First-principles data

Q: What does HSE06 give for Cd₄HgSeTe₄ (space group P1, triclinic) (remark: doubtful: it includes the strain energy of another functional's geometry)?
A: The energy of mixing from Cd5SeTe4 and Hg5SeTe4 in the I-4 structure is 3.250 meV/atom.

Q: What does PBEsol give for LaFeGe2 (space group P21/m)?
A: The density of states within about 0.4 eV of the Fermi level is 0.605 states/eV per atom.

Q: What does HSE06 give for a neutral strontium vacancy (V_{Sr}) in a sheet of SrO₄Cl₂ (28-atom cell)?
A: The net spin moment of the cell is 2 μB.

Q: What does PET-OMat-S (machine-learned potential) give for LaGaSe₂ (space group Pmc2₁, orthorhombic) (remark: without LO-TO splitting)?
A: The top optical phonon is 207 cm⁻¹.

Q: What does r2SCAN give for BaSbAs₂ (space group C2/m, monoclinic)?
A: The energy of formation is -0.8 eV per atom.

Q: What does HSE06 give for boron incorporated on the aluminum sublattice (B_{Al}) in GaAlSb₂ (space group I-42d, tetragonal) (1 in 10) (remark: doubtful: it includes the strain energy of another functional's geometry)?
A: The substitution energy is 2.0 eV.

Q: What does r2SCAN give for cadmium incorporated on the indium sublattice (Cd_{In}) in LaScIn (space group P4/nmm, tetragonal) (1 in 8)?
A: The substitution energy is 0.8 eV.

Task: estimate the AM05 result for a (100) surface slab of Ti₆RuFe (about 11 Å thick ({110} on the underlying tetragonal axes)).
Answer: work function 3.6 eV